Simulation summary

At the RPBE level, C at the Σ13 (320)[001] symmetric tilt grain boundary in fcc Cu (1 solute atom per 0.69 nm²) (remark: the same calculation in r2SCAN missed its lab check) shows a segregation energy from an interstitial site in bulk Cu (negative if bound) (most stable site) of -0.50 eV.
At the rev-vdW-DF2 level, cyclo[CH(CH3)CH2CH2CH2CH2] adsorbed on Sc/Si-terminated ScSi(010) (axes c < a < b) (remark: this method missed its lab check on binding energies) shows a harmonic free energy of adsorption at 10 Pa (200 °C) of 0.64 eV, a harmonic free energy of adsorption at 10 Pa (300 °C) of 0.90 eV and a harmonic free energy of adsorption at 10 Pa (400 °C) of 1.16 eV.
According to r²SCAN-D4//PBE0-D3(BJ), the gas-phase reaction Ni(MeCp)2 + HF → Ni(MeCp)F + MeCpH (remark: not checked against measurements; the saddle lies below the separated products; the barrier from the reactants' complex may be much higher) has an activation enthalpy at 298 K (one step, from separated reactants) of 38.3 kJ/mol.
At the non-spin-polarized r²SCAN+rVV10//rev-vdW-DF2 level, OH* dissociation to H* and O* on the Mo(321) surface (remark: the same calculation in rev-vdW-DF2 missed its lab check; these minima needn't be the lowest) shows a forward barrier from the local minimum just before the transition state of 0.893 eV and a reverse barrier from the local minimum just after the transition state of 1.310 eV.
According to HSE, ruthenium replacing indium (Ru(In)) in w-indium nitride (remark: an unsure finite-size correction; this method missed its lab check on levels) has a zero phonon line (electron capture at charge +3) of 0.37 eV, a relaxation energy (electron capture at charge +3) of 0.31 eV, a mean phonon energy (electron capture at charge +3) of 74 meV, a lower bound on the Huang Rhys factor (electron capture at charge +3) of 4.2 and a classical barrier to nonradiative capture (electron capture at charge +3) of 0.00 eV.
At the HSE level, Fe on Ti's site in anatase TiO2 (space group I41/amd) (charge -1, spin 5/2, about D2d symmetry, nucleus: Ti with 6 O at 1.90 to 2.00 Å, 3.03 Å from the atom with the most spin, mean of 4 alike) (remark: hardly checked against measurements for such a metal) shows an isotropic ⁴⁷Ti hyperfine coupling a of -0.33 MHz and an axial ⁴⁷Ti hyperfine coupling b (A∥ = a + 2b) of -0.17 MHz.
At the PBEsol on r²SCAN geometries level, ruthenium diffusion via vacancies in divanadium nitride (space group No. 162) (replacing vanadium, with a vanadium-site vacancy as its partner) (remark: not checked against measurements; a lower path may be missing; activation energies built on it missed their lab check) shows a migration barrier (within the (001) plane) of 2.78 eV, a upper bound on the migration barrier (in all three dimensions) of 3.50 eV and a top of the highest hop in which the guest moves (above the lowest guest-vacancy pair) of 2.77 eV.
According to HSE06 ΔSCF, an N atom (bonded to 3 Si at 1.72 to 1.74 Å; 0.4 Å into the amorphous SiO2 from the interface) in a stack of SiO2 on Si3N4 (model 2) (remark: atoms' shifts narrowly missed their lab check; one small model of the interface; includes this model's interface dipole) has a core-level N 1s binding-energy shift (relative to the mean line inside the amorphous Si3N4) of 0.35 eV.
At the r²SCAN+rVV10 level, ZrO2:(La,F) in the polar Pca2₁ phase, 6.25% cation-site La and 3.12% anion-site F (mechanically free, single Zr30La2O62F2 SQS, monodomain, long axis as 1, polarization as 3, sign of P taken from the fluorite reference) (remark: not checked against measurements) shows an elastic constant C11 of 335 GPa, an elastic constant C22 of 369 GPa, an elastic constant C33 of 359 GPa, an elastic constant C23 of 129 GPa, an elastic constant C13 of 106 GPa and an elastic constant C12 of 138 GPa.
According to HSE06-D3(BJ)//r²SCAN+rVV10, the reaction SiHCl3(g) → SiHCl2* + Cl* (dissociative adsorption; the two halves go to facing atoms of two dimer rows) at whichever two nearby dimer atoms give the lowest path (bare Si and bare Si) on clean silicon-terminated germanium (001) surface, 2×1 (in-plane supercell area 2.56 nm²) (remark: not checked against measurements) has an adsorption energy before reaction (negative if bound) of -0.71 eV, a reaction energy (from the separated reactants to the product) of -1.95 eV and a reaction energy (from the separated reactants to the product, at the best site found) of -2.63 eV.
According to optB88-vdW//rev-vdW-DF2, HCO adsorbed on Ni/Si-terminated NiSi(111) (remark: the same calculation in rev-vdW-DF2 missed its lab check) has a formation energy (against CH4(g), H2O(g) and H2(g)) of 0.55 eV.
At the r²SCAN level, an O atom (bonded to 4 In; 3.14 Å from the defect) at an O vacancy (charge 0; the missing O was bonded to 4 In; nearest metals In at 2.0 Å, In at 2.0 Å, In at 2.4 Å, In at 2.7 Å and In at 4.0 Å) in amorphous In2O3 (remark: not checked against measurements; a learned potential made the glass; it may ionize in a larger cell; with the core hole its sign may differ) shows an initial-state O 1s binding-energy shift (relative to its element's mean in the defect-free film) of 0.42 eV and an initial-state O 1s binding-energy shift (relative to the same atom without the defect) of 0.00 eV.
At the rev-vdW-DF2 level, the reaction Al(N(CH3)2)(EtCp)* → Al(N(CH3)2)* + (EtCp)* on Al/Co-terminated CoAl(110) (remark: the program warned about an electronic state) shows a Al-C distance in the transition state (breaking bond) of 3.02 Å, a magnitude of the transition state's imaginary frequency (rigid slab) of 100 cm-1, a net Bader charge on the adsorbate in the transition state of 0.46 e and a zero-point correction to the forward barrier of -0.02 eV.
According to PBE0-D3(BJ)//ωB97X-D3(BJ), the gas-phase dissociation n-C3F7OCH3 → n-C3F7 + OCH3 (parent molecule: heptafluoropropyl methyl ether) (remark: not checked against measurements) has a bond dissociation energy at 0 K of 3.98 eV.
At the DLPNO-CCSD(T)/CBS//B3LYP-D4 plus ωB97M-V/SMD solvation with no outer waters level, the complexation of aqueous [Si(OH)4] by C9H7NO to form [Si(C9H6NO)(OH)3] with loss of H2O (ligand, in any protonation state: 8-hydroxyquinolinate) (remark: not checked against measurements, and ωB97M-V/SMD's mean absolute error on binding constants is 8.1 log units) shows a log10 of the equilibrium constant at 25 °C of -3.3.
According to HSE, H_i near the Al2O3/GaN(0001) interface (Al2O3 on N-face GaN(000-1), interface 2, 5.1 Å deep in the GaN, 1 N neighbours for q = +1, 3 Ga for q = -1) (remark: one site in one model) has a net spin moment (charge state -1) of 0.00 μB, a length of the H atom's shortest bond, to Ga (charge state -1) of 1.799 Å and an intrinsic atomic orbital (IAO) charge of the H atom (charge state -1) of -0.24 e.